Computed values

LiLuTe2 (R-3m) | DFT-LDA | mean electron effective mass 0.37 electron masses